r²SCAN predicts that Li4Ca2MgSi2N6 (C2/m, No. 12) (temperature: 300 K) has an a-axis κph within one 100 nm crystallite of 5.4 W/(m K), a lattice contribution to the thermal conductivity along b within one grain of size 100 nm of 5.0 W/(m K) and an intragrain lattice thermal conductivity along c for a grain size of 100 nm of 5.8 W/(m K). r²SCAN gives Rb2TcF6 (P-3m1) (at 300 K) an a-axis κph within one 100 nm crystallite of 1.1 W/(m K), a lattice contribution to the thermal conductivity along b within one grain of size 100 nm of 1.1 W/(m K) and an intragrain lattice thermal conductivity along c for a grain size of 100 nm of 0.93 W/(m K). r²SCAN predicts that PdTiO4 (Cmmm) (at 600 K) has an a-axis κph within one 100 nm crystallite of 4.9 W/(m K), a lattice contribution to the thermal conductivity along b within one grain of size 100 nm of 4.8 W/(m K) and an intragrain lattice thermal conductivity along c for a grain size of 100 nm of 10 W/(m K). r2SCAN+rVV10 gives GaAlTe2 (P-6m2, No. 187) (temperature: 600 K) an a-axis κph within one 100 nm crystallite of 5.5 W/(m K), a lattice contribution to the thermal conductivity along b within one grain of size 100 nm of 5.5 W/(m K) and an intragrain lattice thermal conductivity along c for a grain size of 100 nm of 0.27 W/(m K). r²SCAN predicts that Ca2P2Se6 (P21/c) (at 600 K) has an a-axis κph within one 100 nm crystallite of 0.50 W/(m K), a lattice contribution to the thermal conductivity along b within one grain of size 100 nm of 0.54 W/(m K) and an intragrain lattice thermal conductivity along c for a grain size of 100 nm of 0.50 W/(m K). r2SCAN+rVV10 predicts that Ba2GeTe2Se2 (P21/m, No. 11) (temperature: 300 K) has an a-axis κph within one 100 nm crystallite of 0.62 W/(m K), a lattice contribution to the thermal conductivity along b within one grain of size 100 nm of 0.82 W/(m K) and an intragrain lattice thermal conductivity along c for a grain size of 100 nm of 0.72 W/(m K). r²SCAN predicts that Ba2Cu2GaF12 (P-1, No. 2) (temperature: 300 K) has an a-axis κph within one 100 nm crystallite of 1.6 W/(m K), a lattice contribution to the thermal conductivity along b within one grain of size 100 nm of 1.4 W/(m K) and an intragrain lattice thermal conductivity along c for a grain size of 100 nm of 1.4 W/(m K). r²SCAN gives CaZr(AsO4)2 (I-4m2, No. 119) (temperature: 600 K) an a-axis κph within one 100 nm crystallite of 3.1 W/(m K), a lattice contribution to the thermal conductivity along b within one grain of size 100 nm of 3.1 W/(m K) and an intragrain lattice thermal conductivity along c for a grain size of 100 nm of 4.8 W/(m K). r²SCAN predicts that Lu2GeO5 (C2/c) (at 300 K) has an a-axis κph within one 100 nm crystallite of 2.0 W/(m K), a lattice contribution to the thermal conductivity along b within one grain of size 100 nm of 2.1 W/(m K) and an intragrain lattice thermal conductivity along c for a grain size of 100 nm of 1.9 W/(m K). r2SCAN+U gives InCrF6 (R-3, No. 148) (temperature: 600 K) an a-axis κph within one 100 nm crystallite of 2.4 W/(m K), a lattice contribution to the thermal conductivity along b within one grain of size 100 nm of 2.4 W/(m K) and an intragrain lattice thermal conductivity along c for a grain size of 100 nm of 3.2 W/(m K). r2SCAN+U+rVV10 predicts that Rb3W2Cl9 (P63/mmc, No. 194) (temperature: 300 K) has an a-axis κph within one 100 nm crystallite of 0.38 W/(m K), a lattice contribution to the thermal conductivity along b within one grain of size 100 nm of 0.38 W/(m K) and an intragrain lattice thermal conductivity along c for a grain size of 100 nm of 0.42 W/(m K). r²SCAN predicts that SrCaLaSbO6 (Pc, No. 7) (temperature: 600 K) has an a-axis κph within one 100 nm crystallite of 1.5 W/(m K), a lattice contribution to the thermal conductivity along b within one grain of size 100 nm of 1.4 W/(m K) and an intragrain lattice thermal conductivity along c for a grain size of 100 nm of 1.6 W/(m K).